Simulation summary

## CdMg2O3 [I-4m2], neutral Cd interstitial, 30-atom cell
HSE06@PBE results
calculated energy gap between occupied and unoccupied states: 1.530 eV

## GeSb₂SeTe₃ [R3m], two-dimensional (2D) nanosheet, 1L
rev-vdW-DF2 results
remark: doubtful
electron affinity (EA): 4.50 eV